N12-SX run on magnesium selenate (I-4, #82), (100) surface, film thickness 8.1 Å finished: VBM depth below vacuum = 10.15 eV
DFT (LDA) run on CaPtH4 (Immm), (100) surface, 3.9 Å film finished: VBM depth below vacuum = 6.25 eV
hybrid DFT (HSE06) run on RbNa2NiO2 (I4/mmm), (100) surface, 4.6 Å film finished: VBM depth below vacuum = 2.81 eV
r2SCAN+SOC run on InGaS2Se (Cm, #8), (010) surface, film thickness 3.8 Å finished: VBM depth below vacuum = 6.26 eV
DFT (r2SCAN) run on PbZnO2 (P4mm, #99), two-dimensional crystal, 1-layer-thick film (remark: doubtful) finished: VBM depth below vacuum = 3.98 eV
hybrid DFT (HSE06) run on Cs2Ga2As2O (C2/m, #12), (110) surface, film thickness 11.4 Å finished: VBM depth below vacuum = 3.29 eV
r2SCAN+D3(BJ) run on GeHfO3 (R3m), (11-20) surface, 11.5 Å film finished: VBM depth below vacuum = 5.92 eV
HSEsol run on CsCNSe (Pnma), (100) surface, 8.1 Å film finished: VBM depth below vacuum = 5.96 eV
DFT (PBEsol) run on Cs2TlAs (Amm2, #38), (010) surface, film thickness 11.2 Å finished: VBM depth below vacuum = 1.99 eV
hybrid DFT (HSE06) run on ordered Na0.8Li0.2I (Immm, #71), (100) surface, film thickness 8.9 Å finished: VBM depth below vacuum = 6.39 eV
rVV10 run on PtS2Cl2 (C2/m, #12), two-dimensional crystal, 1-layer-thick film finished: VBM depth below vacuum = 6.99 eV
DFT (r2SCAN) run on sodium aurate (Cmcm, #63), (100) surface, film thickness 3.6 Å finished: VBM depth below vacuum = 5.02 eV
r2SCAN+rVV10 run on Pb3CdS2Se2 (R-3m, #166), (10-10) surface, film thickness 3.6 Å finished: VBM depth below vacuum = 4.48 eV
HISS run on LiSb3O4Cl2 (Amm2, #38), (110) surface, film thickness 7.5 Å finished: VBM depth below vacuum = 7.10 eV
r2SCAN+SOC run on K2PdS2 (Cmc21, #36), (010) surface, film thickness 11.5 Å finished: VBM depth below vacuum = 3.15 eV
r2SCAN+D4 run on Cd2Zn2S3Se (R3m, #160), (11-20) surface, film thickness 4.0 Å finished: VBM depth below vacuum = 6.20 eV
BLYP run on Rb2CaSn2Se4 (C2/m, #12), (010) surface, film thickness 8.3 Å finished: VBM depth below vacuum = 3.71 eV
optB88-vdW run on CaTiN2 (Pmmn, #59), (100) surface, film thickness 3.6 Å finished: VBM depth below vacuum = 3.65 eV
WC run on PbAl2ZrO6 (P-3m1, #164), (11-20) surface, film thickness 5.2 Å finished: VBM depth below vacuum = 4.69 eV
hybrid DFT (HSE06) run on In2HfSe3 (P21/m, #11), two-dimensional crystal, 1-layer-thick film finished: VBM depth below vacuum = 4.43 eV
DFT (r2SCAN) run on Bi5Sb7 (Cm, #8), (010) surface, film thickness 6.6 Å finished: VBM depth below vacuum = 4.70 eV
TASK run on AcFBrI (R3m, #160), two-dimensional crystal, 2 ML (remark: doubtful) finished: VBM depth below vacuum = 6.96 eV
HSEsol run on ordered HgS0.4Te0.6 (I-4m2, #119), (100) surface, film thickness 8.9 Å (remark: doubtful: the cells may differ in a second way, such as a distortion that only some of them made, so their differences needn't come from the stated change) finished: VBM depth below vacuum = 5.51 eV
PBEsol+U run on BaMnAs2O8 (C2/m, #12), (100) surface, film thickness 8.1 Å (remark: not the ground state) finished: VBM depth below vacuum = 6.34 eV
DFT (LDA) run on TaWReS6 (Cm), sheet, 3 layers (remark: doubtful) finished: VBM depth below vacuum = 5.35 eV
hybrid DFT (HSE06) run on LiNbWO6 (P-421m, #113), (100) surface, film thickness 7.0 Å finished: VBM depth below vacuum = 8.85 eV
rSCAN run on calcium nitride bromide (R-3m, #166), (11-20) surface, film thickness 5.5 Å finished: VBM depth below vacuum = 3.00 eV
r2SCAN+rVV10 run on PtSSe (R-3m, #166), two-dimensional crystal, 4 ML finished: VBM depth below vacuum = 5.79 eV
OFR2 run on LiLuF4 (I41/a), (101) surface, 9.2 Å film finished: VBM depth below vacuum = 7.63 eV
GAM run on WMo2S6, two-dimensional crystal finished: VBM depth below vacuum = 5.79 eV
rSCAN run on ordered MgS0.5Se0.5 (I-42d, #122), (110) surface, film thickness 6.1 Å finished: VBM depth below vacuum = 6.22 eV
DFT (PBEsol) run on Na2TlPS4 (I-42m, #121), (100) surface, film thickness 3.5 Å finished: VBM depth below vacuum = 5.64 eV